DFT results

r²SCAN+rVV10 gives Ac2PbSe (Cmcm) a crystal density of 8.92 g cm⁻³, an energy above the lowest-energy combination of other phases of 95 meV per atom, a cohesion energy of 4.77 eV/atom and a DOS at the Fermi level of 0.62 per eV per atom.
AMSET without the carriers' screening of phonons (r²SCAN's bands fitted to HSE06's, with spin-orbit coupling) predicts that HgCdAs2P2 (P41) (temperature: 600, bands: hse06, carriers: electrons, doping: 19) has an AMSET-calculated electron mobility μe at 600 K of 198 cm² V⁻¹ s⁻¹, an AMSET electron mobility along the second-best axis at 600 K of 184 cm² V⁻¹ s⁻¹, a fraction of electron scattering due to polar phonons in the pure crystal at 600 K of 95 %, an electron POP scattering rate at 600 K (undoped crystal) of 46.7 per ps, an electron mobility at n = 10¹⁹ cm⁻³ and 600 K (AMSET) of 145 cm² V⁻¹ s⁻¹ and an n-type electrical conductivity from AMSET at a carrier density of 10¹⁹ cm⁻³ and T = 600 K of 232 S/cm.
r²SCAN gives Al4Pt3Si4 (Ibam) a crystal density of 7.46 g cm⁻³, an energy above the lowest-energy combination of other phases of 292 meV per atom, a cohesion energy of 4.97 eV/atom and a DOS at the Fermi level of 0.21 per eV per atom.
r²SCAN, intrinsic part, bands filled at 300 K predicts that SeTa2 (C2/m) has a r2SCAN SHC of -1070 ħ/e S/cm and a r2SCAN spin Hall conductivity with spin polarization parallel to the spin current of 447 ħ/e S/cm.
PBEsol, for the best-conducting or the mean polarisation predicts that S4Sc3 (Cmmm) (wavelength: 1064, thickness: 10) has a lowest plasmon excitation energy (polarization-averaged or polarized along the best-conducting direction) of 1.32 eV.
r²SCAN with the gap of HSE06, with independent particles gives AlLiP2Se6 (P-31c) a largest principal static electronic refractive index n(0) of 2.85 and an E0 (Wemple-DiDomenico model) of 5.3 eV.
r²SCAN+rVV10 gives MgSnTe2 (P4/mmm) a crystal density of 5.68 g cm⁻³, an energy above the lowest-energy combination of other phases of 57 meV per atom, a cohesion energy of 3.17 eV/atom and a DOS at the Fermi level of 0.05 per eV per atom.
r²SCAN gives B4IrRh4Sr2 (Fmmm) a K0 of 175 GPa.